First-principles data

KInTe2 (space group I4/mcm), (211) surface, ending in KIn over Te, from the bulk band edges by HSE06 -> ionization energy 5.0 eV
rhombohedral CdAl4As4Se(01-120) surface (space group #160), terminated by CdAl4As4 over Se, from the bulk band edges by r2SCAN -> ionization energy 5.4 eV
monoclinic SbS2(110) surface (space group #12), terminated by Sb over SbS, from the bulk band edges by r2SCAN+rVV10 -> ionization energy 5.0 eV
tetragonal Ca2ZnN2(110) surface (space group #139), terminated by Ca2ZnN2 over Ca2ZnN2, from the bulk band edges by HSE06 -> ionization energy 4.0 eV
Sr3Ga2As4 (space group C2/c), (10-1) surface, ending in Ga over As, from the bulk band edges by HSE06 -> ionization energy 3.8 eV
rhombohedral dilead trioxide(0001) surface (space group #148), terminated by Pb over 3 O, from the bulk band edges by HSE06 -> ionization energy 5.5 eV
Sr5Al2As6 (space group Pbam), (010) surface, ending in half a plane of Sr over Sr and As, from the bulk band edges by HSE06 -> ionization energy 2.7 eV
triclinic KTi2H2F11(001) surface (space group #2), terminated by F over K, from the bulk band edges by r2SCAN -> ionization energy 9.9 eV
orthorhombic CoSn2O5(100) surface (space group #63), terminated by CoSn2O5 over CoSn2O5, from the bulk band edges by r2SCAN+U -> ionization energy 5.9 eV
Sr2Ca3Sb4 (space group P21/c), (100) surface, ending in Sb over Sr, from the bulk band edges by HSE06 -> ionization energy 4.7 eV
trigonal hafnium molybdate(0001) surface (space group #164), terminated by O over Mo, from the bulk band edges by r2SCAN+rVV10 -> ionization energy 9.2 eV
AlTa2O6 (space group P42/mnm), (100) surface, ending in O over 2 O, from the bulk band edges by HSE06 -> ionization energy 5.1 eV
monoclinic Sb2AsS2(10-1) surface (space group #12), terminated by S over Sb, from the bulk band edges by r2SCAN+rVV10 -> ionization energy 5.2 eV
tetragonal ordered ZnTe0.5Se0.5(110) surface (space group #122), terminated by Zn over TeSe, from the bulk band edges by HSE06 -> ionization energy 5.9 eV
orthorhombic rubidium cadmium tribromide(001) surface (space group #62), terminated by Br over Rb, from the bulk band edges by HSE06 -> ionization energy 6.9 eV
orthorhombic La3NbO7(110) surface (space group #63), terminated by half a plane of O over 3 O, from the bulk band edges by HSE06 -> ionization energy 6.9 eV
monoclinic HgCd2S3(33-1) surface (space group #9), terminated by HgCd2S3 over HgCd2S3, from the bulk band edges by r2SCAN+rVV10 -> ionization energy 6.1 eV
orthorhombic MgAlON(110) surface (space group #29), terminated by AlN over MgO, from the bulk band edges by r2SCAN -> ionization energy 5.6 eV
monoclinic ordered Ba0.25Sr0.25Ca0.5Te(31-1) surface (space group #10), terminated by BaCaTe2 (out of BaSrCa2Te4) over BaSrCa2Te4, from the bulk band edges by HSE06 -> ionization energy 4.7 eV
NaBeAs (space group P63/mmc), (0001) surface, ending in half a plane of Na over BeAs, from the bulk band edges by r2SCAN -> ionization energy 1.9 eV
YAgTe2 (space group P-421m), (100) surface, ending in Te over YAg, from the bulk band edges by r2SCAN+rVV10 -> ionization energy 5.7 eV
cubic Zn3BeSe4(110) surface (space group #215), terminated by Se over 2 Zn, from the bulk band edges by r2SCAN -> ionization energy 6.0 eV
tetragonal Cs2PdI2Br4(101) surface (space group #139), terminated by Cs over 2 Br, from the bulk band edges by r2SCAN+rVV10 -> ionization energy 5.2 eV
triclinic NaMo6Cl13(01-1) surface (space group #2), terminated by Na (out of NaCl) over Cl (out of NaCl) and Cl, from the bulk band edges by r2SCAN+U+rVV10 -> ionization energy 6.8 eV
α-argentic fluoride(100) surface (space group #61), terminated by half a plane of Ag over F, from the bulk band edges by r2SCAN -> ionization energy 7.3 eV
ilmenite-type magnesium metagermanate(0001) surface (space group #148), terminated by Mg over 3 O, from the bulk band edges by r2SCAN -> ionization energy 5.9 eV
rhombohedral Ba4TiRu3O12(10-11) surface (space group #166), terminated by Ba over O, from the bulk band edges by HSE06 -> ionization energy 3.9 eV
triclinic Na2Ir(OH)6(010) surface (space group #2), terminated by H over O, from the bulk band edges by r2SCAN+rVV10 -> ionization energy 3.7 eV
monoclinic Pr(SO4)Cl(010) surface (space group #14), terminated by Pr over O, from the bulk band edges by HSE06 (remark: 4f levels left out) -> ionization energy 7.3 eV
cubic ZnBe3Te4(100) surface (space group #215), terminated by half a plane of Be over 2 Te, from the bulk band edges by r2SCAN -> ionization energy 5.2 eV
MgHgZn2S4 (space group I-42m), (102) surface, ending in MgHgZn2S4 over MgHgZn2S4, from the bulk band edges by HSE06 -> ionization energy 6.7 eV
calcium metagermanate wollastonite(010) surface, terminated by Ge over CaO, from the bulk band edges by HSE06 -> ionization energy 6.9 eV